Calculated properties

compound, case, theory, remark, free energy of reaction ΔGr (T = 25 °C) [kJ mol⁻¹]
conversion of H2O2 and GeHF2(GeH3) to H2O and GeHF2(OGeH3) in an aqueous medium, "1 M undissociated species in pure water, implicit solvent only", LC-ωPBE-D3(BJ)/SMD//B3LYP-D4, checked against only a few measurements, -366.9
the aqueous reaction CH3C(O)OOH + H15FSi10 (SMILES F[SiH]1[SiH]2[SiH2][SiH]3[SiH2][SiH]([SiH2]2)[SiH2][SiH]1[SiH2]3) → CH3COOH + H15FOSi10 (SMILES F[SiH]1O[SiH]2[SiH2][SiH]3[SiH2][SiH]([SiH2]2)[SiH2][SiH]1[SiH2]3), "undissociated molecules at 1 mol/L in pure water, no explicit solvent", LC-ωPBE-D3(BJ)/SMD//B3LYP-D4, checked against only a few measurements, -493.2
conversion of HF and Si(OH)3(CH2NH2) to CH3(NH2) and SiF(OH)3 in an aqueous medium, "1 M undissociated species in pure water, implicit solvent only", PBE0-D3(BJ)/SMD//B3LYP-D4, checked against only a few measurements; the continuum hydrates HF too weakly, -146.1
the aqueous reaction HF + SiF3(OGe(OH)3) → SiF4 + Ge(OH)4, "undissociated molecules at 1 mol/L in pure water, no explicit solvent", r2SCAN-D4/SMD//B3LYP-D4, checked against only a few measurements; the continuum hydrates HF too weakly, -19.8
conversion of HF and SiH4 to SiH3F and H2 in an aqueous medium, "1 M undissociated species in pure water, implicit solvent only", ωB97M-V/C-PCM//B3LYP-D4, checked against only a few measurements, -92.0
the aqueous reaction H2O + H6O10Si6 (SMILES O[Si]12O[SiH]3O[SiH]4O[SiH](O3)O[SiH](O[SiH](O4)O1)O2) → H8O11Si6 (SMILES O[SiH]1O[SiH]2O[SiH](O1)O[SiH]1O[SiH](O2)O[Si](O)(O)O1), "undissociated molecules at 1 mol/L in pure water, no explicit solvent", DLPNO-CCSD(T)/CBS//B3LYP-D4 plus ωB97M-V/SMD solvation, checked against only a few measurements, 13.3
conversion of H2O and Ge(GeH3)(OGeH3)3 to GeH4 and Ge(OH)(OGeH3)3 in an aqueous medium, "1 M undissociated species in pure water, implicit solvent only", r2SCAN-D4/SMD//B3LYP-D4, checked against only a few measurements, -12.7
"reaction Si(OH)2(NH2)(N(SiH3)2) + H2O = Si(OH)3(NH2) + SiH3(NHSiH3) (aqueous, as written)", "1 M undissociated species in pure water, implicit solvent only", DLPNO-CCSD(T)/CBS//B3LYP-D4 plus ωB97M-V/SMD solvation, checked against only a few measurements, -39.9